Q: What does HSE give for oxygen interstitial near the heterointerface of an amorphous HfO2 film on amorphous In2O3 (a-HfO2, 2.4 Å from interface 1, neighbours 1 Hf + 2 O at q = +2, 2 Hf + 2 In at q = -2) (remark: one site in one model; the defect moves or rebonds away from this site)?
A: The integrated spin density in charge state 0 is 0.00 μ_B, the shortest interatomic distance from the O atom to a bonded neighbour, Hf, charge state 0 is 2.041 Å and the intrinsic atomic orbital charge, O atom, q = 0 is -0.79 e.

Task: estimate the HSE result for S-decorated O vacancy near the interface of amorphous SiO2 on amorphous InGaZnO4 (z = 0.3 Å into amorphous SiO2, with z = 0 at interface 1) (remark: one site in one model).
Answer: integrated spin density in charge state 0 0.00 μ_B, shortest interatomic distance from the S atom to a bonded neighbour, Si, charge state 0 2.111 Å and intrinsic atomic orbital charge, S atom, q = 0 -0.53 e

Q: What does HSE give for V_O near the HfO2/GaAs(110) interface (distance into GaAs from interface 1 of 0.0 Å, interface 1 being the upper (110) face of GaAs against HfO2, neighbours 1 Ga + 1 Hf) (remark: one site in one model)?
A: The integrated spin density in charge state -2 is 0.00 μ_B and the shortest interatomic distance across the vacant site, Ga-Hf, for charge state q = -2 is 2.88 Å.

Task: estimate the HSE result for a regular Si-Si bond with added NH near the interface of SiO2 on relaxed Si0.25Ge0.75(001) (0.7 Å into the Si0.25Ge0.75 from interface 2) (remark: one site in one model; its rebonding leaves an atom further out short of a bond).
Answer: integrated spin density in charge state -1 1 μ_B and Hirshfeld spin population of the most spin-polarized atom, Si, charge state -1 0.51 μ_B

Q: What does RPBE-D3(0) on r²SCAN+rVV10 geometries give for one O2 molecule on free-standing graphene with a divacancy (at its physisorption site) (remark: the molecule can also react with the sheet)?
A: The total magnetization is 2 μ_B.

Q: What does HSE give for interstitial O near the Si(111)/SiO2 interface (Δz = 0.6 Å into Si from interface 1, 2 Si bonded in the 0 state, 2 Si in the -2 state) (remark: one site in one model; its depth differs with its charge)?
A: The integrated spin density in charge state -2 is 0.00 μ_B, the shortest interatomic distance from the O atom to a bonded neighbour, Si, charge state -2 is 1.659 Å and the intrinsic atomic orbital charge, O atom, q = -2 is -0.95 e.

Task: estimate the HSE result for a carbon dangling bond (three silicon neighbors) with added bromine near the interface between SiO2 and the polar faces of 4H-SiC (0.9 Å from the SiO2/4H-SiC(000-1) C-face interface (interface 2), on the 4H-SiC side) (remark: one site in one model; its depth differs with its charge).
Answer: integrated spin density in charge state 0 0.00 μ_B, shortest interatomic distance from the Br atom to a bonded neighbour, C, charge state 0 1.943 Å and intrinsic atomic orbital charge, Br atom, q = 0 0.13 e

Task: estimate the HSE06+D3(BJ) result for V_Se with an added O in the near-interface region of amorphous Al2O3 on a WSe2 monolayer (1.6 Å from interface 1 in monolayer WSe2) (remark: one site in one model).
Answer: integrated spin density in charge state 0 0.00 μ_B, shortest interatomic distance from the O atom to a bonded neighbour, W, charge state 0 2.063 Å and intrinsic atomic orbital charge, O atom, q = 0 -0.69 e

Task: estimate the HSE result for an N vacancy with added H near the interface of HfO2 on GaN(0001) (1.5 Å into the GaN from interface 1, the Ga face, (0001), of GaN against HfO2) (remark: one site in one model; the passivant doesn't stay bonded at the defect; its depth differs with its charge).
Answer: integrated spin density in charge state +4 0.00 μ_B, shortest interatomic distance from the H atom to a bonded neighbour, O, charge state +4 1.020 Å and intrinsic atomic orbital charge, H atom, q = +4 0.37 e

Q: What does HSE give for interstitial H near the interface of Hf0.5Zr0.5O2/SiO2 on Si(001) (2.1 Å into amorphous SiO2 from interface 2, the first SiO2/Hf0.5Zr0.5O2 interface, bonded to 1 O at charge +1 and to 1 Hf at charge -1) (remark: one site in one model)?
A: The integrated spin density in charge state -1 is 0.00 μ_B, the shortest interatomic distance from the H atom to a bonded neighbour, Hf, charge state -1 is 1.820 Å and the intrinsic atomic orbital charge, H atom, q = -1 is -0.28 e.

Q: What does HSE06+D3(BJ) give for a near-interface V_S–N defect in an a-SiO2/ML MoS2 stack (1.5 Å from interface 1 in monolayer MoS2) (remark: one site in one model)?
A: The integrated spin density in charge state 0 is 1 μ_B, the shortest interatomic distance from the N atom to a bonded neighbour, Mo, charge state 0 is 1.991 Å, the intrinsic atomic orbital charge, N atom, q = 0 is -0.60 e and the Hirshfeld spin population of the most spin-polarized atom, N, charge state 0 is 0.34 μ_B.

Q: What does HSE give for a Si dangling bond (backed by two Si and one Ge, a centre of the Pb family) with added OH near the interface of SiO2 on Si0.75Ge0.25(001) strained to Si (0.9 Å into the Si0.75Ge0.25 from interface 1) (remark: one site in one model)?
A: The integrated spin density in charge state 0 is 0.00 μ_B.

Q: What does HSE give for V_Si near the Al2O3/4H-SiC(0001) interface (interface 2: Al2O3 on C-face 4H-SiC(000-1), depth in SiC: 4.0 Å, nearest neighbors of site: 4 C) (remark: one site in one model; the defect moves or rebonds away from this site; involves a charge that breaks a bond of the interface's own)?
A: The integrated spin density in charge state -3 is 1 μ_B, the R_min(C-C) across the vacancy (charge -3) is 1.56 Å and the Hirshfeld spin population of the most spin-polarized atom, C, charge state -3 is 0.48 μ_B.

Task: estimate the HSE result for Sn adatom on free-standing monolayer InSe (remark: such sites, shapes and spins missed their lab check).
Answer: total spin magnetization for charge state +2 0.0 μ_B, nearest-neighbor Sn–Se distance in charge state +2 2.81 Å, z(Sn) − z(outer atomic plane), charge state q = +2 1.70 Å, atomic charge of Sn by Bader partitioning, total charge +2 1.06 e, total spin magnetization for charge state +1 1 μ_B and nearest-neighbor Sn–Se distance in charge state +1 2.83 Å

Task: estimate the HSE result for an N vacancy near the interface of SiO2 on GaN(1-100) (0.5 Å into the GaN from interface 1, at a site bonded to 3 Ga + 1 Si) (remark: one site in one model).
Answer: integrated spin density in charge state -3 0.00 μ_B and shortest interatomic distance across the vacant site, Si-Ga, for charge state q = -3 2.52 Å

Q: What does HSE give for oxygen interstitial near the heterointerface of an amorphous Al2O3 film on amorphous SiO2 (host: amorphous Al2O3, depth from interface 1: 2.6 Å, coordination at charge +1: 1 Al + 1 Si, at charge -2: 1 Al + 1 Si) (remark: one site in one model; the defect moves or rebonds away from this site; its depth differs with its charge)?
A: The integrated spin density in charge state -1 is 1 μ_B, the shortest interatomic distance from the O atom to a bonded neighbour, Si, charge state -1 is 1.585 Å, the intrinsic atomic orbital charge, O atom, q = -1 is -0.90 e and the Hirshfeld spin population of the most spin-polarized atom, O, charge state -1 is 0.61 μ_B.